Calculated properties

Ta2Ni3Se8 [Pbam]; r2SCAN meta-GGA; first-neighbor distance r(Ni–Se) 2.32 Å; first-neighbor distance r(Ta–Se) 2.53 Å
C26H32N4NiO4P2S4 [P-1, No. 2]; r²SCAN+rVV10; first-neighbor distance r(P–S) 1.99 Å; first-neighbor distance r(N–Ni) 2.07 Å
CH6N2 [P21/c, No. 14]; r²SCAN+rVV10; first-neighbor distance r(H–N) 1.02 Å; first-neighbor distance r(C–H) 1.09 Å
ordered Hg0.5Zn0.5Se [Pmn21, No. 31]; r²SCAN+rVV10; first-neighbor distance r(Zn–Se) 2.43 Å; first-neighbor distance r(Hg–Se) 2.64 Å
Sr2AuZn2 [C2/m, No. 12]; r2SCAN meta-GGA; shortest Zn–Zn bond length 2.55 Å; first-neighbor distance r(Au–Zn) 2.63 Å; first-neighbor distance r(Sr–Zn) 3.23 Å; first-neighbor distance r(Sr–Au) 3.26 Å
Hf2CrPt9 [P4/mmm]; r2SCAN meta-GGA; first-neighbor distance r(Hf–Pt) 2.78 Å; first-neighbor distance r(Cr–Pt) 2.79 Å; shortest Pt–Pt bond length 2.79 Å
Mn2NbV3O12 [C2/m, No. 12]; r²SCAN+U; first-neighbor distance r(V–O) 1.66 Å; first-neighbor distance r(Nb–O) 1.82 Å; first-neighbor distance r(Mn–O) 2.05 Å
Fr2BaNb2O7 [C2/m, No. 12]; r2SCAN meta-GGA; first-neighbor distance r(Nb–O) 1.84 Å; first-neighbor distance r(Ba–O) 2.84 Å; first-neighbor distance r(Fr–O) 2.94 Å
Sr2Au4In3Ge [P-4m2, No. 115]; r2SCAN meta-GGA; first-neighbor distance r(Au–In) 2.70 Å; first-neighbor distance r(Au–Ge) 2.73 Å; first-neighbor distance r(Sr–In) 3.60 Å
HfTiSn [P63/mmc, No. 194]; r2SCAN meta-GGA; first-neighbor distance r(Ti–Sn) 2.79 Å; shortest Hf–Hf bond length 2.92 Å
BaCu2Te2 [Fddd, No. 70]; r²SCAN+rVV10; shortest Cu–Cu bond length 2.54 Å; first-neighbor distance r(Cu–Te) 2.65 Å; first-neighbor distance r(Ba–Te) 3.42 Å
Sr4Cu3Ga [Pmm2, No. 25]; r2SCAN meta-GGA; shortest Cu–Cu bond length 2.49 Å; first-neighbor distance r(Cu–Ga) 2.49 Å; first-neighbor distance r(Sr–Cu) 3.12 Å; first-neighbor distance r(Sr–Ga) 3.20 Å
ordered NiSe0.5S1.5 [P-3m1, No. 164]; r²SCAN+rVV10; first-neighbor distance r(Ni–S) 2.24 Å; first-neighbor distance r(Ni–Se) 2.39 Å
AgHgCl [Pmn21, No. 31]; r²SCAN+rVV10; first-neighbor distance r(Ag–Cl) 2.55 Å; first-neighbor distance r(Ag–Hg) 2.80 Å
MnRu2 [Cmcm]; r2SCAN meta-GGA; shortest Ru–Ru bond length 2.63 Å; first-neighbor distance r(Mn–Ru) 2.64 Å
Tm2YbS4 [Pnma, No. 62]; r2SCAN meta-GGA; first-neighbor distance r(Tm–S) 2.67 Å; first-neighbor distance r(Yb–S) 2.82 Å
ScCuGa [P-6m2, No. 187]; r2SCAN meta-GGA; first-neighbor distance r(Cu–Ga) 2.43 Å; first-neighbor distance r(Sc–Cu) 2.91 Å
C19H15BINO2 [P-1, No. 2]; r²SCAN+rVV10; first-neighbor distance r(H–O) 0.99 Å; first-neighbor distance r(C–H) 1.08 Å; first-neighbor distance r(C–N) 1.34 Å; first-neighbor distance r(B–O) 1.36 Å; shortest C–C bond length 1.37 Å; first-neighbor distance r(C–I) 2.11 Å
CrV2Se6 [C2/m, No. 12]; r²SCAN+rVV10; first-neighbor distance r(V–Se) 2.47 Å; first-neighbor distance r(Cr–Se) 2.48 Å
CePdCuGe2 [I-4m2]; r2SCAN meta-GGA; first-neighbor distance r(Cu–Ge) 2.49 Å; first-neighbor distance r(Pd–Ge) 2.49 Å; first-neighbor distance r(Ce–Ge) 3.25 Å
Na6PtGe2 [R-3m]; r2SCAN meta-GGA; first-neighbor distance r(Pt–Ge) 2.38 Å; first-neighbor distance r(Na–Ge) 2.96 Å; first-neighbor distance r(Na–Pt) 3.08 Å
Zr8C4O3 [C2/m, No. 12]; r2SCAN meta-GGA; first-neighbor distance r(Zr–C) 2.24 Å; first-neighbor distance r(Zr–O) 2.32 Å
C16H10CdN4O4S2 [P-1, No. 2]; r²SCAN+rVV10; first-neighbor distance r(N–H) 1.01 Å; first-neighbor distance r(C–H) 1.08 Å; first-neighbor distance r(C–O) 1.26 Å; first-neighbor distance r(C–N) 1.31 Å; shortest C–C bond length 1.38 Å; first-neighbor distance r(C–S) 1.74 Å
SrLa3Ga2 [Pmc21, No. 26]; r2SCAN meta-GGA; first-neighbor distance r(La–Ga) 3.02 Å; first-neighbor distance r(Sr–Ga) 3.26 Å
SrCa2Sc6O12 [P-3]; r2SCAN meta-GGA; first-neighbor distance r(Sc–O) 2.09 Å; first-neighbor distance r(Ca–O) 2.36 Å; first-neighbor distance r(Sr–O) 2.64 Å
LiUF5 [I41/a]; r²SCAN+U; first-neighbor distance r(Li–F) 1.89 Å; first-neighbor distance r(U–F) 2.24 Å
NdSm4N5 [I4]; r2SCAN meta-GGA; first-neighbor distance r(Sm–N) 2.49 Å; first-neighbor distance r(Nd–N) 2.51 Å
Mo4Ir5Zn [P4/mmm, No. 123]; r2SCAN meta-GGA; first-neighbor distance r(Ir–Zn) 2.67 Å; first-neighbor distance r(Mo–Ir) 2.67 Å
BaMg2In2 [P4/nmm, No. 129]; r2SCAN meta-GGA; first-neighbor distance r(Mg–In) 2.89 Å; first-neighbor distance r(Ba–Mg) 3.75 Å
ScCu8In3 [R3m, No. 160]; r2SCAN meta-GGA; shortest Cu–Cu bond length 2.48 Å; first-neighbor distance r(Cu–In) 2.90 Å; first-neighbor distance r(Sc–Cu) 2.91 Å
Ag2Au2Bi [C2/m, No. 12]; r2SCAN meta-GGA; shortest Au–Au bond length 2.89 Å; shortest Ag–Ag bond length 2.93 Å; first-neighbor distance r(Au–Bi) 3.04 Å
In2Ti3S6 [P-1]; r2SCAN meta-GGA; first-neighbor distance r(Ti–S) 2.42 Å; first-neighbor distance r(In–S) 2.80 Å